Calculated properties

the reaction CH2CH2I* + O* → CH2ICH* + OH* on Ru(0001) by harmonic transition-state theory on optB88-vdW//rev-vdW-DF2 (remark: the same calculation in rev-vdW-DF2 missed its lab check on barriers; only an estimate, as no saddle converged; a reactant or product has no intact minimum) => log10 of the reverse rate coefficient in s⁻¹ per surface site at 300 °C, for unit coverages of the reacting species 10.1
bond scission of adsorbed Al(CH₃)Br₂ that gives Al(CH₃)Br* and Br* on molybdenum (110) by harmonic transition-state theory on r²SCAN+rVV10//rev-vdW-DF2 (remark: the same calculation in rev-vdW-DF2 missed its lab check on barriers; a bond is so stretched that an adsorbate may be little more than its pieces; no saddle, as the path falls straight to the products; a reactant or product has no intact minimum; further bonds break past the saddle) => log10 of the reverse rate coefficient in s⁻¹ per surface site at 300 °C, for unit coverages of the reacting species 5.6
decomposition of surface-bound SiH₂OC(CH₃)(CHC(CH₃)(O)) to adsorbed acetylacetonate and adsorbed SiH₂ on iridium (211), acac: acetylacetonate by harmonic transition-state theory on r²SCAN+rVV10//rev-vdW-DF2 (remark: the same calculation in rev-vdW-DF2 missed its lab check on barriers; the saddle has no imaginary mode on a rigid slab; the barrier may be too low, as DFT didn't follow the whole path) => log10 of the reverse rate coefficient in s⁻¹ per surface site at 300 °C, for unit coverages of the reacting species 4.9
bond-breaking step that turns adsorbed SiCl₄ into adsorbed SiCl₃ plus chlorine adatom on Ni/Si-terminated NiSi(111) by harmonic transition-state theory on RPBE//rev-vdW-DF2 => log10 of the reverse rate coefficient in s⁻¹ per surface site at 300 °C, for unit coverages of the reacting species -5.8, log10 of the reaction probability per gas-surface collision at 300 °C -12.9
bond scission of adsorbed SiH₃F that gives SiH₂F* and H* on rhodium (111) by harmonic transition-state theory on rev-vdW-DF2 (remark: this method missed its lab check on barriers; it probably has a faster way to split; no saddle was found on the path; a reactant or product has no intact minimum; further bonds break past the saddle) => log10 of the reverse rate coefficient in s⁻¹ per surface site at 300 °C, for unit coverages of the reacting species 1.5
loss of one Cl atom from adsorbed SiClI₂ to the surface, forming SiI₂* and Cl*, on Si-terminated WSi₂(112) in the tetragonal phase by harmonic transition-state theory on r²SCAN+rVV10//rev-vdW-DF2 (remark: the same calculation in rev-vdW-DF2 missed its lab check on barriers; a pose with a barely broken bond is lower; no saddle was found on the path) => log10 of the reverse rate coefficient in s⁻¹ per surface site at 300 °C, for unit coverages of the reacting species 6.2
SiBr₂Cl₂(ads) → SiBr₂Cl(ads) + Cl(ads) on hexagonal MoSi₂(10-11) (Si termination) by harmonic transition-state theory on rev-vdW-DF2 (remark: this method missed its lab check on barriers; the surface itself rearranges) => log10 of the reverse rate coefficient in s⁻¹ per surface site at 300 °C, for unit coverages of the reacting species -1.7
*RhCl(PF₃)₂ + *Al(CH₃)₂ → *Al(CH₃)₂Cl + *Rh(PF₃)₂ on the mixed Al/Rh-terminated RhAl(110) surface by harmonic transition-state theory on RPBE//rev-vdW-DF2 (remark: only an estimate, as no saddle converged) => log10 of the reverse rate coefficient in s⁻¹ per surface site at 300 °C, for unit coverages of the reacting species 5.4
TiBr₄* -> TiBr₃* + Br* on γ-TiAl(110) with Al termination by harmonic transition-state theory on r²SCAN+rVV10//rev-vdW-DF2 (remark: the same calculation in rev-vdW-DF2 missed its lab check on barriers; the energy of spin polarization is rev-vdW-DF2's; the slab's lower magnetic state isn't used) => log10 of the reverse rate coefficient in s⁻¹ per surface site at 300 °C, for unit coverages of the reacting species 11.2
conversion of Co(CH₃N(CH₃)CH₂CHN(CH₃)CH₃)Cl₂* to CoCl₂* plus CH₃N(CH₃)CH₂CHN(CH₃)CH₃* on the CoSi₂(111) slab terminated by silicon by harmonic transition-state theory on optB88-vdW//rev-vdW-DF2 (remark: the same calculation in rev-vdW-DF2 missed its lab check on barriers; the barrier may be far too high, as the path may not begin at the reactant's lowest pose; no saddle was found on the path) => log10 of the reverse rate coefficient in s⁻¹ per surface site at 300 °C, for unit coverages of the reacting species 5.3
reaction W(C₂H₅)F₅* + H* → WF₅* + C₂H₆* on the W(110) surface by harmonic transition-state theory on rev-vdW-DF2 (remark: this method missed its lab check on barriers; only an estimate, as no saddle converged; a reactant or product has no intact minimum) => log10 of the reverse rate coefficient in s⁻¹ per surface site at 300 °C, for unit coverages of the reacting species 0.0
the reaction Al(CH3CH(CH2)CH3)2(Me-amd)* → Al(CH3CH(CH2)CH3)2* + Me-amd* on Al-terminated θ-CuAl2(001), Me-amd: N,N'-dimethylacetamidinate by harmonic transition-state theory on RPBE//rev-vdW-DF2 (remark: the path may rise further; only an estimate, as no saddle converged) => log10 of the reverse rate coefficient in s⁻¹ per surface site at 300 °C, for unit coverages of the reacting species -2.5, log10 of the reaction probability per gas-surface collision at 300 °C -19.6
ScCp2Cl dechlorination (ScCp2Cl* + Al(CH₃)₃* → ScCp2* + Al(CH₃)₃Cl*) over Al/Sc-terminated Al₃Sc(111) by harmonic transition-state theory on RPBE//rev-vdW-DF2 (remark: an adsorbate has partly split; a lower path, on which other bonds change too, may exist; only an estimate, as no saddle converged) => log10 of the reverse rate coefficient in s⁻¹ per surface site at 300 °C, for unit coverages of the reacting species 12.0
reaction Co(iPr-amd)2* → Co(CH3CH(CH2)NC(CH3)NCH(CH3)CH3)(iPr-amd)* + H* on Al/Co-terminated CoAl(110), iPr-amd: N,N'-diisopropylacetamidinate by harmonic transition-state theory on optB88-vdW//rev-vdW-DF2 (remark: the same calculation in rev-vdW-DF2 missed its lab check on barriers) => log10 of the reverse rate coefficient in s⁻¹ per surface site at 300 °C, for unit coverages of the reacting species -3.4, log10 of the reaction probability per gas-surface collision at 300 °C 0.0
the reaction TaCl3* → TaCl2* + Cl* on Si-terminated TaSi2(10-12) by harmonic transition-state theory on r²SCAN+rVV10//rev-vdW-DF2 (remark: the same calculation in rev-vdW-DF2 missed its lab check on barriers; the saddle is mainly another motion than the bond's breaking) => log10 of the reverse rate coefficient in s⁻¹ per surface site at 300 °C, for unit coverages of the reacting species 7.3, log10 of the reaction probability per gas-surface collision at 300 °C 0.0
dissociation of adsorbed SiCl₃N(C(CH₃)(NCH(CH₃)₂))(CH(CH₃)₂) into adsorbed iPr-amd and adsorbed SiCl₃ on Co/Si-terminated CoSi(100), iPr-amd: N,N'-diisopropylacetamidinate by harmonic transition-state theory on RPBE//rev-vdW-DF2 (remark: only an estimate, as no saddle converged; further bonds break past the saddle) => log10 of the reverse rate coefficient in s⁻¹ per surface site at 300 °C, for unit coverages of the reacting species -20.0, log10 of the reaction probability per gas-surface collision at 300 °C -31.6
reaction SiOCH(CH3)2* → CH3CH(CH3)O* + Si* on Si-terminated C54-TiSi2(111) by harmonic transition-state theory on RPBE//rev-vdW-DF2 (remark: the surface itself rearranges) => log10 of the reverse rate coefficient in s⁻¹ per surface site at 300 °C, for unit coverages of the reacting species 5.9
reaction Al(CH₃)₂Cl₂* + TaCl₄* → Ta(CH₃)Cl₄* + Al(CH₃)Cl₂* on the Al-terminated Al₃Ta(110) surface by harmonic transition-state theory on rev-vdW-DF2 (remark: this method missed its lab check on barriers; the saddle is only one stage's, and another may be higher; DFT didn't follow the whole path; further bonds break past the saddle) => log10 of the reverse rate coefficient in s⁻¹ per surface site at 300 °C, for unit coverages of the reacting species -4.4
the reaction NiCl2* + Si* → NiCl* + SiCl* on Ni-terminated δ-Ni2Si(100) (axes b < a < c) by harmonic transition-state theory on rev-vdW-DF2 (remark: this method missed its lab check on barriers; the saddle is only one stage's, and another may be higher; DFT didn't follow the whole path) => log10 of the reverse rate coefficient in s⁻¹ per surface site at 300 °C, for unit coverages of the reacting species 10.4
reaction NH* + O* → OH* + N* on Sc/Si-terminated ScSi(010) (axes c < a < b) by harmonic transition-state theory on optB88-vdW//rev-vdW-DF2 (remark: the same calculation in rev-vdW-DF2 missed its lab check on barriers; a lower minimum than the products' lies just after the saddle) => log10 of the reverse rate coefficient in s⁻¹ per surface site at 300 °C, for unit coverages of the reacting species 13.1
surface reaction PtCl₂(CO)₂(a) → PtCl₂(CO)(a) + CO(a) over Si-terminated PtSi(011) (axes b < a < c) by harmonic transition-state theory on r²SCAN+rVV10//rev-vdW-DF2 (remark: the same calculation in rev-vdW-DF2 missed its lab check on barriers; it probably has a faster way to split; only an estimate, as no saddle converged) => log10 of the reverse rate coefficient in s⁻¹ per surface site at 300 °C, for unit coverages of the reacting species 6.5, log10 of the reaction probability per gas-surface collision at 300 °C 0.0
NbI₂(ads) → NbI(ads) + I(ads) on Si-terminated NbSi₂(10-12) by harmonic transition-state theory on rev-vdW-DF2 (remark: this method missed its lab check on barriers) => log10 of the reverse rate coefficient in s⁻¹ per surface site at 300 °C, for unit coverages of the reacting species 10.3